First-principles data

Formula, Symmetry, System, Functional, Remark, Fermi contact term for ⁶⁹Ga [MHz], Ga-69 dipolar hyperfine constant A_dip (A∥ = A_iso + 2A_dip) [MHz]
wurtzite GaN, P63mc, "Pt dopant on a Ga site (PtGa), charge +1, spin 1, about Cs symmetry, nucleus: Ga with 4 N at 1.93 to 1.99 Å, 3.24 Å from the atom with the most spin, mean of 2 alike", HSE06, the ground state is unsure; the isotropic part lacks core polarization, 11.8, 1.95